Simulation summary

Ge1 La2 P3 Pd4 in P4mm by r²SCAN => intensity reflection coefficient at 450 nm 44 %, intensity reflection coefficient at 550 nm 46 %, intensity reflection coefficient at 633 nm 43 %, intensity reflection coefficient at 650 nm 43 %